compound & system & functional & remark & result \\
\hline
S at the Rh(111)/TiN(111) coincidence interface with Ti-terminated TiN & interfacial solute density of one atom per 1.00 nm², 16:13 surface cells in coincidence at 13.9°, TiN side strained by -0.4% and -0.4% & r²SCAN & this method missed its lab check; an idealized interface, with no sites tried inside the TiN; the conductor would break within itself first & change in ideal work of separation per segregant atom, Rice-Wang thermodynamic model, segregant on the TiN fracture surface (negative if embrittling) -3.96 eV; shift in the work of separation per unit interface area due to segregation, for cleavage leaving the solute on TiN -0.63 J/m2 \\
interstitial chlorine in low-density amorphous InGaZnO$_{4}$ (5.24 g/cm³) & site where the -1 charge state is a chloride anion, Cl coordinated to one Zn at 2.47 Å and two In at 2.64 and 2.71 Å, E$_{F}$ at the conduction band edge, with respect to 1/2 Cl$_{2}$ & HSE & a learned potential made the glass; not checked against measurements; one site in one model & defect formation energy, q = -1 -1.43 eV \\